Calculated properties

When C2Co2LuY in Pmmm is calculated with PBEsol+DMFT at 600 K with a fixed double counting, paramagnetic, the energy gap from paramagnetic DMFT is 0.0 eV, the ratio of the DMFT effective mass to the band mass is 2.23, the γ per formula unit (DMFT) is 34.3 mJ/(mol K²), the max. local √⟨m_z²⟩ (DMFT) is 1.54 μ_B and the largest dynamically screened local magnetic moment along a single axis in the paramagnetic phase (DMFT) is 0.65 μ_B. When O5WZr in P-1 is calculated with r2SCAN+rVV10, the mass density is 6.83 g/cc, the E_hull (compound itself excluded from the hull) is 120 meV/atom and the cohesive energy of the solid is 6.93 eV per atom. We ran r²SCAN on the (021) face of MnS in Ibam (remark: perhaps lowered by a distortion) and found that its surface energy per unit area is 0.4 J m-2. We ran r2SCAN+U on Zn11CoMo12O48 in C2 (remark: the magnetic order is undecided) and found that its maximum atomic magnetic moment μ_max is 2.50 μ_B, its spontaneous magnetization is 0.01 T and its ferromagnetic stabilization energy relative to the lowest competing magnetic order is 0.0 meV per magnetic atom. We ran r2SCAN+U on MnO3S in R-3 and found that its bulk modulus B is 68 GPa. When the (100) face of BBe2C2Na in Pnma is calculated with r²SCAN, the surface energy per unit area is 0.6 J m-2. When Be2InN5Si2 in P21 is calculated with r²SCAN, the formation enthalpy is -1.1 eV per atom. We ran r2SCAN+rVV10 on CoNi2PZr in Pmm2 and found that its formation enthalpy is -0.7 eV per atom. We ran r2SCAN+rVV10 on InGaSe in P3m1 and found that its formation enthalpy is -0.3 eV per atom. We ran r2SCAN+rVV10 on Ag2Cu2O5Se in P-1 and found that its mean atomic volume is 13 Å^3/atom. We ran r²SCAN on Cu2SiY in P21/m and found that its formation enthalpy is -0.5 eV per atom. When spinel Fe2MnO4 in Fd-3m is calculated with derived from the RPA on the spins' coupling (on r2SCAN+U's orbitals), the absolute RPA energy difference between the ferromagnetic state and the lowest-energy competing magnetic order is 161 meV per magnetic atom. We ran r2SCAN+rVV10 on Hg2InLiS4 in I-4 and found that its mean atomic volume is 24 Å^3/atom. When V2O3 in Fddd (element: Li) is calculated with r²SCAN, the mean lithium binding energy at interstitial sites is 2.17 eV, the average Li intercalation voltage is 2.17 V, the ΔV/V0 on Li insertion is 2.7 %, the inserted Li per f.u. is 0.5 and the decomposition energy after filling with lithium (negative if stable) is 18 meV/atom. We ran r²SCAN on AsO5V in Cc and found that its mass density is 3.34 g/cc, its E_hull (compound itself excluded from the hull) is 72 meV/atom and its cohesive energy of the solid is 4.90 eV per atom. When Gd2O5Sr2 in Cmcm is calculated with r²SCAN, the maximum atomic magnetic moment μ_max is 6.84 μ_B, the spontaneous magnetization is 0.00 T and the ferromagnetic stabilization energy relative to the lowest competing magnetic order is -2 meV per magnetic atom. When the (100) face of InSbV6 in Pm-3 is calculated with r²SCAN, the surface energy per unit area is 1.9 J m-2. We ran r2SCAN+rVV10 on HfFe3Ag2As4 in R-3m (remark: the magnetic order is undecided) and found that its maximum atomic magnetic moment μ_max is 2.82 μ_B, its spontaneous magnetization is 0.43 T, its absolute value of the spin polarization at EF is 5 % and its ferromagnetic stabilization energy relative to the lowest competing magnetic order is 2 meV per magnetic atom. When AsMnNdTe in Pmmn is calculated with r2SCAN+rVV10 (remark: 4f moments left out), the maximum atomic magnetic moment μ_max is 4.00 μ_B, the spontaneous magnetization is 0.00 T and the ferromagnetic stabilization energy relative to the lowest competing magnetic order is -383 meV per magnetic atom. We ran r²SCAN on B4BaO7 in Pmn21 and found that its mass density is 4.56 g/cc, its E_hull (compound itself excluded from the hull) is -12 meV/atom and its cohesive energy of the solid is 6.70 eV per atom. Experimentally, B4BaO7 (monoclinic, P21/c) has a density of 3.57 g/cm³ (single crystal). We ran G₀W₀@HSE06 with spin-orbit coupling on BaGeSb2 in I-42d (start: HSE06) and found that its classification margin from one-shot GW is 0.52 eV, its signed inversion gap at the G0W0 level (negative when bands are inverted) is 0.52 eV and its lasting inversion energy from one-shot GW is 0.52 eV. We ran r2SCAN+rVV10 on the (101) face of N2OSmTa in Pnma and found that its surface energy per unit area is 1.9 J m-2. When Cu5S4Se in C2/m is calculated with r2SCAN+rVV10, the mean atomic volume is 17 Å^3/atom. We ran a learned potential, on a structure that the potential relaxed and DFT didn't on LaOsC2 in Amm2 and found that its volume after relaxation with a machine-learning interatomic potential instead of DFT is 15.16 Å^3/atom, its MLFF formation energy E_form of the MLFF-optimised structure without DFT re-optimisation is -0.077 eV per atom and its MLIP energy above competing phases (MLIP-relaxed structure, no DFT relaxation) is 167 meV/atom. When HfO5V2 in C2/c is calculated with r2SCAN+U, the mean atomic volume is 11 Å^3/atom. When the (60-1) surface of FeTe2 in C2/m is calculated with r2SCAN+rVV10, the surface energy per unit area is 0.4 J m-2. When RhS3V in Pnma is calculated with r2SCAN+rVV10, the maximum atomic magnetic moment μ_max is 1.06 μ_B, the spontaneous magnetization is 0.00 T and the ferromagnetic stabilization energy relative to the lowest competing magnetic order is -55 meV per magnetic atom. We ran r2SCAN+rVV10 on NbRuTe6W in P-62c and found that its formation enthalpy is -0.2 eV per atom. When perovskite F3KV in Pm-3m is calculated with r2SCAN+U, the maximum atomic magnetic moment μ_max is 2.26 μ_B, the spontaneous magnetization is 0.00 T and the ferromagnetic stabilization energy relative to the lowest competing magnetic order is -36 meV per magnetic atom. We ran r²SCAN on Lu2MoFe3 in P63/mmc and found that its bulk modulus B is 105 GPa. When Bi2IrTe5 in P2/m is calculated with r2SCAN+rVV10, the magnetization M is 0.0 μB per atom. We ran HSE06 on O4SiTi in I41/a and found that its theoretical minimum direct band gap is 4.22 eV.